First-principles data

| compound | system | theory | remark | result |
|---|---|---|---|---|
| m-HfO2 (-111) slab in vacuum (P21/c, 5 cation layers) | biaxial strain ε = +1.5%, bare surfaces | one-shot HSE06 on r2SCAN+rVV10 orbitals and geometries | not checked against measurements | surface energy (mean of both faces, relative to the equally strained crystal) 1.20 J m⁻²; E − E_bulk(monoclinic P21/c, unstrained) 350.6 meV per cation; total energy of the uncleaved crystal at matching strain relative to that of undeformed monoclinic bulk (space group P21/c) 15.1 meV per cation |
| t-Hf0.5Zr0.5O2 (110) slab in vacuum (P42/nmc, 6 cation layers) | hkl relative to a 3.6 Å × 3.6 Å × 5.2 Å cell, alternating Hf and Zr cation planes, each surface covered with 1 HF per 26 Å² cell | HSE06 on r2SCAN+rVV10 geometries | not checked against measurements; it may have no barrier to the lower form; only metastable | surface energy (mean of both faces, relative to the crystal and free HF at 0 K) 0.47 J m⁻²; formation energy relative to monoclinic P21/c bulk and gas-phase HF at 0 K 253.1 meV per cation; adsorption energy per HF relative to the bare film (negative if favorable) -2.194 eV |